DFT results

Compound  Space group  System  Method  Result
NaCdSb  Pnma  temperature: 300, doping: 20  DFT-r2SCAN  transport effective mass of electrons for n = 10²⁰ cm⁻³ at 300 K 0.20 mₑ; Fermi surface complexity factor at 300 K for an electron concentration of 10²⁰ cm⁻³ 2.5; (S²σ)_max for electron doping along the highest-PF axis (CRTA, τ = 10 fs, T = 300 K) 9.0 μW/(cm K²); hole conductivity effective mass m*$_c$ (p = 10²⁰ cm⁻³, T = 300 K) 0.61 mₑ; p-type Fermi surface complexity factor N$_v$*K* at 10²⁰ cm⁻³ and 300 K 1.4; peak thermoelectric power factor (PF) for holes along the most favourable axis at 300 K with a constant relaxation time of 10 fs 4.7 μW/(cm K²)
KLiHg$_2$As$_2$  P-3m1  temperature: 300, doping: 20  DFT-r2SCAN  transport effective mass of electrons for n = 10²⁰ cm⁻³ at 300 K 0.19 mₑ; Fermi surface complexity factor at 300 K for an electron concentration of 10²⁰ cm⁻³ 3.6; hole conductivity effective mass m*$_c$ (p = 10²⁰ cm⁻³, T = 300 K) 0.29 mₑ; p-type Fermi surface complexity factor N$_v$*K* at 10²⁰ cm⁻³ and 300 K 4.3